With r2SCAN+rVV10, we obtain for the band of the Si-O stretch of OH bonded to Si (mixed with the bend of OH bonded to Si; motion of the slab's own bonds; 5 modes per cell) at the reacting site before the step O-H* + Hf(OEt)4 → O-Hf(OEt)3* + EtOH on OH-terminated α-cristobalite SiO<sub>2</sub>(101) with 4.9 single Si-OH groups per nm² (1.6 nm² cell) (remark: not checked against measurements) an infrared band strength per cell for out-of-plane polarisation of 370 km/mol. With rev-vdW-DF2, we obtain for the band of the rock of CH3 bonded to C (mixed with the motion of the slab's own bonds; skeletal bend at Mo bonded to three N and Si; the 5th highest in wavenumber of 5 such; one mode per cell) at the reacting site after the step Si-H* + Mo(NtBu)2(NMe2)2 → Si-Mo(NtBu)2(NMe2)* + HNMe2 on Si(100)-(2×1), with one H on each dimer atom (1.2 nm² cell) (remark: not checked against measurements; the product may have lower forms; less sure, as it couples to atoms that were held) an infrared band strength per cell for out-of-plane polarisation of 0.2 km/mol. With rev-vdW-DF2, we obtain for the band of the Mo-O stretch of OH bonded to Mo (one mode per cell) at the reacting site after the step O-MoO2Cl* + H2O → O-MoO2(OH)* + HCl (earlier: MoO2Cl2 binds at O-H and loses Cl as HCl) on hydroxylated (-111) surface of monoclinic HfO<sub>2</sub> with 2.3 terminal OH/nm² and 2.3 bridging OH/nm² (1.3 nm² cell) (remark: not checked against measurements; the product may have lower forms) an infrared band strength per cell for out-of-plane polarisation of 83 km/mol. Calculations on the band of the wag of NH2 bonded to Hf and Si (mixed with the Si-N stretch of NH bonded to Hf and Si; the higher in wavenumber of 2 such; 2 modes per cell) at the reacting site after the step N-H* + N-HfCl3* → (N)2HfCl2* + HCl (earlier: HfCl4 binds at N-H and loses Cl as HCl) on (0001)-oriented β-Si<sub>3</sub>N<sub>4</sub> with 6.0 NH<sub>2</sub> and 6.0 NH surface species per nm² (1.5 nm² cell) with rev-vdW-DF2 (remark: not checked against measurements; the product may have lower forms) yield an infrared band strength per cell for out-of-plane polarisation of 95 km/mol.